PET-OMAD-S+D3(BJ) (machine-learned potential) gives C$_{5}$P$_{4}$ in R3c a lowest optical phonon at the zone centre (negative if imaginary) of 11.77 cm⁻¹. r2SCAN meta-GGA predicts that chalcopyrite silver aluminum disulfide (at 1.5 GPa) has a static dielectric constant of 7.5.